DFT results

Formula  Symmetry  Method  E_form [eV per atom]
GaGe₂Sb  I4̄2d  SG4  0.06